{"compound": "α-cristobalite SiO2(101) surface with 4.9 single silanol groups per nm²", "system": "band of the C-C stretch of CH bonded to two C and Hf (the higher in wavenumber of 2 such; 2 modes per cell) at the reacting site after the step O-Hf(C5H5)(NMe2)(OH)* + H2O → O-Hf(C5H5)(OH)2* + HNMe2 (earlier: HfCp(NMe2)3 binds at O-H and loses NMe2 as HNMe2, then H2O replaces the grafted group's NMe2 with OH, releasing HNMe2), 1.6 nm² per periodic cell", "method": "rev-vdW-DF2", "remark": "such values missed their lab check in r2SCAN+rVV10; the product may have lower forms", "harmonic wavenumber (intensity-weighted mean) [cm-1]": 1356}